First-principles data

Within r²SCAN ΔSCF on r²SCAN+rVV10 geometries, an F atom (bonded to Hf of the surface) of reacted F2 (split into 2 × F (on Hf)) on hydroxylated m-HfO2(-111) surface with terminal OH, bridging OH and H2O coverages of 2.3, 2.3 and 2.3 nm⁻² (θ = 0.76 nm⁻²) (remark: its lab check passed, but had no case like this; other products may be lower) is found to have a core-level F 1s binding energy (from the vacuum level of the adsorbate-free surface, calibrated to one measured line) of 688.41 eV.